DFT results

Compound; Space group; Case; Method; Remark; Work function [eV]
tetragonal Nb5Mo4Ru; P4/mmm, #123; (110) face, 9.0 Å thick layer; hybrid DFT (HSE06); -; 4.54
tetragonal Sc5Pd4Al; P4/mmm, #123; (110) face, 4.6 Å thick layer; DFT (PBEsol); -; 3.51
rhombohedral Pd3AuSn6; R-3m, #166; (11-20) face, 6.6 Å thick layer; r2SCAN+SOC; -; 4.42
Au2Cu; P-62m; (10-10) surface, 19.5 Å film; DFT (PBEsol); -; 5.01
Zr6CuAs2; -; (10-10) surface slab, ca. 13 Å thick, in the ordered crystal's own setting; DFT (PBEsol); -; 3.72
NbW3Mo2; Imma; (110) surface, 6.1 Å film; DFT (PBEsol); -; 4.00
tetragonal TaNb4Mo5; P4/mmm, #123; (110) face, 4.5 Å thick layer; DFT (PBEsol); -; 4.51
hexagonal Ti6CuTe2; P-62m, #189; (10-10) face, 6.1 Å thick layer; HISS; -; 3.75
hexagonal Mg4Pt2GaGe; P-6m2, #187; (11-20) face, 6.5 Å thick layer; DFT (r2SCAN); -; 4.12
hexagonal Y2SnC; P6_3/mmc, #194; (10-10) face, 9.3 Å thick layer; WC; -; 2.26
BiSbTe3; -; neutral antisite Te on the Bi sublattice (TeBi) in a sheet, periodic cell with 20 atoms; DFT (PBEsol); doubtful; 4.63
Ti2Ta; P6/mmm; (10-11) surface, 4.5 Å film; DFT (r2SCAN); doubtful: a label or description may not fit the structure that was computed; 4.43
orthorhombic LaPdGe2; Cmcm, #63; (001) face, 8.8 Å thick layer; DFT (r2SCAN); -; 3.82
Co6Ga5Al; Cmmm; (010) surface, 6.0 Å film; DFT (r2SCAN); -; 4.88
HfCo6Zn5; Cmmm; (010) surface, 6.1 Å film; DFT (r2SCAN); doubtful: the cells may be in different spin or electronic states, so their differences needn't come from the stated change; 4.56
LaAg3Al; I4mm; (100) surface, 4.3 Å film; r2SCAN+SOC; -; 3.70
orthorhombic In3Te; Pnma, #62; (001) face, 9.7 Å thick layer; DFT (PBEsol); -; 3.95
orthorhombic Ca6PdAu5; Cmmm, #65; (010) face, 22.6 Å thick layer; DFT (LDA); -; 3.16
tetragonal MnCo3; I4/mmm, #139; (100) face, 6.9 Å thick layer; DFT (r2SCAN); doubtful; 4.44
tetragonal PtAu3; I4/mmm, #139; (100) face, 8.2 Å thick layer; DFT (LDA); -; 5.65
Hf2NbSnS8; P2/m; sheet, 1 layer; r2SCAN+D3(BJ); -; 5.58
tetragonal Sc3Zn2Ga; P4/mmm, #123; (110) face, 4.7 Å thick layer; DFT (PBEsol); -; 3.72
orthorhombic Ti5Cr; Cmmm, #65; (100) face, 6.7 Å thick layer; DFT (PBEsol); -; 4.54
tetragonal PdAu4Ag3; I4/mmm, #139; (100) face, 8.1 Å thick layer; hybrid DFT (HSE06); -; 4.60
tetragonal YAu2Ga2; P4/nmm, #129; (100) face, 6.4 Å thick layer; HISS; -; 4.37
YNiZn3; P21/m; (010) surface, 4.0 Å film; DFT (r2SCAN); -; 3.45
PdSn; -; (110) surface slab, thickness ≈ 10 Å, Ge substituted for the outermost Sn; rev-vdW-DF2; -; 4.36
rhombohedral ScHfP2; R-3m, #166; (10-10) face, 4.2 Å thick layer; optB88-vdW; -; 4.26
tetragonal CaRhSb2; P4/nmm, #129; (101) face, 7.9 Å thick layer; DFT (PBEsol); -; 4.26
tetragonal RhCu4Al5; P4/m, #83; (110) face, 18.6 Å thick layer; HISS; -; 4.21
orthorhombic Zr2PtSi2Ge; Pmn2_1, #31; (100) face, 4.0 Å thick layer; HSEsol; -; 4.73
tetragonal Zr5NiZn4; P4/mmm, #123; (101) face, 9.6 Å thick layer; r2SCAN+rVV10; -; 3.98